Task: estimate the a collision-limit estimate on PBE0-D3(BJ) result for the gas-phase reaction Ca(dmap)2 → Ca(dmap) + dmap (dmap: 1-dimethylamino-2-propoxo) (remark: not checked against measurements).
Answer: upper-bound log10 k(p→∞) at 200 °C, with k in s⁻¹ -27.3, upper-bound log10 k(p→∞) at 300 °C, with k in s⁻¹ -18.9 and upper-bound log10 k(p→∞) at 400 °C, with k in s⁻¹ -13.0

Q: What does a collision-limit estimate on ωB97M-V//PBE0-D3(BJ) give for the gas-phase reaction SiPhF3 → SiF3 + Ph (remark: not checked against measurements)?
A: The upper-bound log10 k(p→∞) at 200 °C, with k in s⁻¹ is -32.5, the upper-bound log10 k(p→∞) at 300 °C, with k in s⁻¹ is -23.5 and the upper-bound log10 k(p→∞) at 400 °C, with k in s⁻¹ is -17.2.

Q: What does a collision-limit estimate on CCSD(T)//PBE0-D3(BJ) give for the gas-phase reaction RhCl3 → RhCl2 + Cl (remark: not checked against measurements; a ground state's spin is unsure; the program warned about an electronic state)?
A: The upper-bound log10 k(p→∞) at 200 °C, with k in s⁻¹ is -10.8, the upper-bound log10 k(p→∞) at 300 °C, with k in s⁻¹ is -6.1 and the upper-bound log10 k(p→∞) at 400 °C, with k in s⁻¹ is -2.8.

Q: What does a collision-limit estimate on PBE0-D3(BJ) give for the gas-phase reaction [WCl5]2 → 2 WCl5 (remark: not checked against measurements; a ground state's spin is unsure; spin-orbit coupling is treated only roughly; at the collision or kT/h limit)?
A: The upper-bound log10 k(p→∞) at 400 °C, with k in s⁻¹ is 13.1.

Task: estimate the a collision-limit estimate on ωB97M-V//PBE0-D3(BJ) result for the gas-phase reaction BMe2(iBu) → BMe2 + iBu (remark: not checked against measurements).
Answer: upper-bound log10 k(p→∞) at 200 °C, with k in s⁻¹ -26.9, upper-bound log10 k(p→∞) at 300 °C, with k in s⁻¹ -18.7 and upper-bound log10 k(p→∞) at 400 °C, with k in s⁻¹ -12.9

Task: estimate the a collision-limit estimate on ωB97M(2)//PBE0-D3(BJ) result for the gas-phase reaction InF2Cl → InFCl + F (remark: not checked against measurements).
Answer: upper-bound log10 k(p→∞) at 200 °C, with k in s⁻¹ -30.5, upper-bound log10 k(p→∞) at 300 °C, with k in s⁻¹ -22.2 and upper-bound log10 k(p→∞) at 400 °C, with k in s⁻¹ -16.3

Q: What does a collision-limit estimate on ωB97M-V//PBE0-D3(BJ) give for the gas-phase reaction GaCl2(NHEt) → GaCl2 + NHEt (remark: not checked against measurements)?
A: The upper-bound log10 k(p→∞) at 200 °C, with k in s⁻¹ is -17.5, the upper-bound log10 k(p→∞) at 300 °C, with k in s⁻¹ is -11.1 and the upper-bound log10 k(p→∞) at 400 °C, with k in s⁻¹ is -6.6.

Task: estimate the a collision-limit estimate on r2SCAN-D4//PBE0-D3(BJ) result for the gas-phase reaction SnMe3F → SnMe3 + F (remark: not checked against measurements).
Answer: upper-bound log10 k(p→∞) at 200 °C, with k in s⁻¹ -39.6, upper-bound log10 k(p→∞) at 300 °C, with k in s⁻¹ -29.7 and upper-bound log10 k(p→∞) at 400 °C, with k in s⁻¹ -22.7

Task: estimate the a collision-limit estimate on r2SCAN-D4//PBE0-D3(BJ) result for the gas-phase reaction ZrCp2(OEt)2 → ZrCp2(OEt) + OEt (remark: not checked against measurements).
Answer: upper-bound log10 k(p→∞) at 200 °C, with k in s⁻¹ -20.3, upper-bound log10 k(p→∞) at 300 °C, with k in s⁻¹ -13.1 and upper-bound log10 k(p→∞) at 400 °C, with k in s⁻¹ -8.0

Task: estimate the a collision-limit estimate on CCSD(T)//PBE0-D3(BJ) result for the gas-phase reaction Se(SMe)2 → Se(SMe) + SMe (remark: not checked against measurements).
Answer: upper-bound log10 k(p→∞) at 200 °C, with k in s⁻¹ -3.8, upper-bound log10 k(p→∞) at 300 °C, with k in s⁻¹ 0.1 and upper-bound log10 k(p→∞) at 400 °C, with k in s⁻¹ 2.9

Task: estimate the a collision-limit estimate on CCSD(T)//PBE0-D3(BJ) result for the gas-phase reaction SiMe(OH)3 → SiMe(OH)2 + OH (remark: not checked against measurements).
Answer: upper-bound log10 k(p→∞) at 200 °C, with k in s⁻¹ -44.4, upper-bound log10 k(p→∞) at 300 °C, with k in s⁻¹ -33.5 and upper-bound log10 k(p→∞) at 400 °C, with k in s⁻¹ -25.8

Q: What does a collision-limit estimate on r2SCAN-D4//PBE0-D3(BJ) give for the gas-phase reaction ReCp(CO)2(PH3) → ReCp(CO)2 + PH3 (remark: not checked against measurements)?
A: The upper-bound log10 k(p→∞) at 200 °C, with k in s⁻¹ is -8.1, the upper-bound log10 k(p→∞) at 300 °C, with k in s⁻¹ is -3.6 and the upper-bound log10 k(p→∞) at 400 °C, with k in s⁻¹ is -0.4.

Q: What does a collision-limit estimate on ωB97M(2)//PBE0-D3(BJ) give for the gas-phase reaction Zr(SiH3)(OMe)3 → Zr(OMe)3 + SiH3 (remark: not checked against measurements)?
A: The upper-bound log10 k(p→∞) at 200 °C, with k in s⁻¹ is -9.9, the upper-bound log10 k(p→∞) at 300 °C, with k in s⁻¹ is -5.0 and the upper-bound log10 k(p→∞) at 400 °C, with k in s⁻¹ is -1.5.

Task: estimate the a collision-limit estimate on r2SCAN-D4//PBE0-D3(BJ) result for the gas-phase reaction WF4(OH)2 → WF3(OH)2 + F (remark: not checked against measurements).
Answer: upper-bound log10 k(p→∞) at 200 °C, with k in s⁻¹ -36.6, upper-bound log10 k(p→∞) at 300 °C, with k in s⁻¹ -27.3 and upper-bound log10 k(p→∞) at 400 °C, with k in s⁻¹ -20.7

Task: estimate the a collision-limit estimate on ωB97M(2)//PBE0-D3(BJ) result for the gas-phase reaction MnCp(CO)2(CNMe) → MnCp(CO)(CNMe) + CO (CNMe: methyl isocyanide) (remark: not checked against measurements; far from the other functionals).
Answer: upper-bound log10 k(p→∞) at 200 °C, with k in s⁻¹ -13.6, upper-bound log10 k(p→∞) at 300 °C, with k in s⁻¹ -7.8 and upper-bound log10 k(p→∞) at 400 °C, with k in s⁻¹ -3.7

Q: What does a collision-limit estimate on ωB97M-V//PBE0-D3(BJ) give for the gas-phase reaction SeMeCl → SeCl + Me (remark: not checked against measurements)?
A: The upper-bound log10 k(p→∞) at 200 °C, with k in s⁻¹ is -11.1, the upper-bound log10 k(p→∞) at 300 °C, with k in s⁻¹ is -6.1 and the upper-bound log10 k(p→∞) at 400 °C, with k in s⁻¹ is -2.7.

Task: estimate the a collision-limit estimate on r2SCAN-D4//PBE0-D3(BJ) result for the gas-phase reaction W(SiMe3)Cl5 → WCl5 + SiMe3 (remark: not checked against measurements; spin-orbit coupling is treated only roughly).
Answer: upper-bound log10 k(p→∞) at 200 °C, with k in s⁻¹ 5.2, upper-bound log10 k(p→∞) at 300 °C, with k in s⁻¹ 7.6 and upper-bound log10 k(p→∞) at 400 °C, with k in s⁻¹ 9.2

Q: What does a collision-limit estimate on CCSD(T)//PBE0-D3(BJ) give for the gas-phase reaction TaCl(OH)4 → TaCl(OH)3 + OH (remark: not checked against measurements)?
A: The upper-bound log10 k(p→∞) at 200 °C, with k in s⁻¹ is -32.6, the upper-bound log10 k(p→∞) at 300 °C, with k in s⁻¹ is -23.5 and the upper-bound log10 k(p→∞) at 400 °C, with k in s⁻¹ is -17.1.

Q: What does a collision-limit estimate on PBE0-D3(BJ) give for the gas-phase reaction Hf(CF3)(OMe)3 → Hf(OMe)3 + CF3 (remark: not checked against measurements)?
A: The upper-bound log10 k(p→∞) at 200 °C, with k in s⁻¹ is -13.7, the upper-bound log10 k(p→∞) at 300 °C, with k in s⁻¹ is -7.7 and the upper-bound log10 k(p→∞) at 400 °C, with k in s⁻¹ is -3.4.

Q: What does a collision-limit estimate on PBE0-D3(BJ) give for the gas-phase reaction ZrCp2(NEt2)2 → ZrCp2(NEt2) + NEt2 (remark: not checked against measurements)?
A: The upper-bound log10 k(p→∞) at 200 °C, with k in s⁻¹ is -7.8, the upper-bound log10 k(p→∞) at 300 °C, with k in s⁻¹ is -2.8 and the upper-bound log10 k(p→∞) at 400 °C, with k in s⁻¹ is 0.7.

Task: estimate the a collision-limit estimate on PBE0-D3(BJ) result for the gas-phase reaction ZrCl(NH2)3 → ZrCl(NH2)2 + NH2 (remark: not checked against measurements).
Answer: upper-bound log10 k(p→∞) at 200 °C, with k in s⁻¹ -26.3, upper-bound log10 k(p→∞) at 300 °C, with k in s⁻¹ -18.6 and upper-bound log10 k(p→∞) at 400 °C, with k in s⁻¹ -13.2

Task: estimate the a collision-limit estimate on r2SCAN-D4//PBE0-D3(BJ) result for the gas-phase reaction TiCl3Br → TiCl3 + Br (remark: not checked against measurements).
Answer: upper-bound log10 k(p→∞) at 200 °C, with k in s⁻¹ -20.6, upper-bound log10 k(p→∞) at 300 °C, with k in s⁻¹ -14.1 and upper-bound log10 k(p→∞) at 400 °C, with k in s⁻¹ -9.5

Q: What does a collision-limit estimate on PBE0-D3(BJ) give for the gas-phase reaction BH2(nPr) → BH2 + nPr (remark: not checked against measurements)?
A: The upper-bound log10 k(p→∞) at 200 °C, with k in s⁻¹ is -27.5, the upper-bound log10 k(p→∞) at 300 °C, with k in s⁻¹ is -19.4 and the upper-bound log10 k(p→∞) at 400 °C, with k in s⁻¹ is -13.8.

Q: What does a collision-limit estimate on r2SCAN-D4//PBE0-D3(BJ) give for the gas-phase reaction HfF4(PMe3) → HfF4 + PMe3 (remark: not checked against measurements)?
A: The upper-bound log10 k(p→∞) at 200 °C, with k in s⁻¹ is 7.9, the upper-bound log10 k(p→∞) at 300 °C, with k in s⁻¹ is 9.6 and the upper-bound log10 k(p→∞) at 400 °C, with k in s⁻¹ is 10.8.